Simulation summary

According to r²SCAN, rock-salt SnSe (Fm-3m) has an E − E(I4/mmm) of -16.52 meV/atom.
At the PBEsol+D3 level, monoclinic CaC2-II (remark: doubtful: it includes the strain energy of another functional's geometry) shows an E − E(I4/mmm) of -3.98 meV/atom.